DFT results

When K2PtSe2 (#71) is calculated with HSE06 hybrid DFT, the calculated E_gap is 2.00 eV.